[DD-r2SCAN] zinc-blende InP (F-43m), Ru on In's site, net spin 1 μB at charge 0 and 2 μB at charge -1 (remark: such values missed their lab check): vertical photoionization energy (electron release from charge -1) = 0.35 eV, vertical emission energy if radiative (hole capture at charge -1) = 1.12 eV
[DD-r2SCAN] anatase titanium dioxide (I4₁/amd), Bi replacing Ti (Bi_Ti), N↑ − N↓ equivalent to 0 μB at q = +1 and 1 μB at q = 0 (remark: one charge is never the lowest (negative U); such values missed their lab check): vertical photoionization energy (electron release from charge 0) = 1.92 eV
[HISS] beta-silicon nitride (P6₃/m), O–O defect pair (Oᵢ–O_N), N site, CN = 3 (Si), d_avg = 1.74 Å, M = 1 μB (q = -2), 0 μB (q = -3) (remark: one charge is never the lowest (negative U); such values missed their lab check): vertical photoionization energy (electron release from charge -3) = 3.41 eV, vertical emission energy if radiative (hole capture at charge -3) = 3.22 eV
[HISS] cubic yttrium oxide, Bi replacing Y (Bi_Y), Y site, CN = 6 (O), d_avg = 2.28 Å, M = 0 μB (q = 0), 1 μB (q = -1) (remark: one charge is never the lowest (negative U); such values missed their lab check): vertical photoionization energy (electron release from charge -1) = 2.47 eV
[r2SCAN] diamond-cubic germanium (Fd-3m), In–In defect pair (In_Ge–In_Ge), N↑ − N↓ equivalent to 1 μB at q = -1 and 0 μB at q = -2 (remark: the pair isn't bound at some charges; one charge would lose its carrier to a band; such energies were too low in their lab check): vertical photoionization energy (electron release from charge -2) = 0.10 eV, vertical emission energy if radiative (hole capture at charge -2) = 0.34 eV
[HSE06] bixbyite In2O3 (Ia-3), Pd on In's site, on the In site with 6 O neighbours at a mean 2.18 Å, net spin 0 μB at charge +1 and 1 μB at charge 0 (remark: such energies were too low in their lab check): vertical photoionization energy (electron release from charge 0) = 1.54 eV
[HISS] β-gallium oxide, Se replacing O (Se_O), O site, CN = 4 (Ga), d_avg = 2.01 Å, M = 1 μB (q = +5), 0 μB (q = +4) (remark: it has rearranged away from the named sites; one charge is never the lowest (negative U); an unsure charge correction; the host also self-traps holes; such values missed their lab check): vertical photoionization energy (hole release from charge +5) = 2.64 eV
[HISS] wurtzite zinc oxide, vacancy–N defect pair (V_Zn–N_O), total magnetic moment 0 μB for q = +3 and 1 μB for q = +2, metastable configuration at q = +2 (remark: it has rearranged away from the named sites; the same atoms are lower as another defect; one charge is never the lowest (negative U); such values missed their lab check): vertical photoionization energy (electron release from charge +2) = 3.30 eV, vertical emission energy if radiative (hole capture at charge +2) = 0.16 eV
[HSE06] diamond cubic Si (Fd-3m), interstitial F next to interstitial O, net spin 1 μB at charge 0 and 0 μB at charge -1, in a metastable form at charge -1 (remark: one charge is never the lowest (negative U); one charge would lose its carrier to a band; such energies were too low in their lab check): vertical photoionization energy (electron release from charge -1) = 0.12 eV, vertical emission energy if radiative (hole capture at charge -1) = 1.02 eV
[HSE06] α-quartz SiO2 (P3221), C on Si's site next to Ge on Si's site, net spin 1 μB at charge -1 and 0 μB at charge -2 (remark: one charge is never the lowest (negative U); the same atoms are lower as another defect; such energies were too low in their lab check): vertical photoionization energy (electron release from charge -2) = 3.30 eV, vertical emission energy if radiative (hole capture at charge -2) = 4.52 eV
[r2SCAN] hexagonal lanthanum oxide (P-3m1), Fe replacing La (Fe_La), N↑ − N↓ equivalent to 6 μB at q = +1 and 5 μB at q = 0 (remark: the spin is unsure; the host also self-traps holes; such energies were too low in their lab check): vertical photoionization energy (hole release from charge +1) = 0.93 eV